Fe3Ga2 (R-3m, No. 166), (10-11) surface plane, 4.2 Å film | PBEsol+DMFT | largest persistent d-electron local moment in the paramagnet: 2.561 μB | max. d-shell μ_inst: 2.748 μB
La4AlSn3 (Pmm2), Cd substituting for Al, 1 in 4 | DFT (r2SCAN) | lattice parameter a: 4.439 Å | lattice parameter b: 4.811 Å | c: 11.97 Å | ⟨d⟩ from the doped site to its 2 NNs: 2.962 Å | relative change in volume per atom: 0.550 %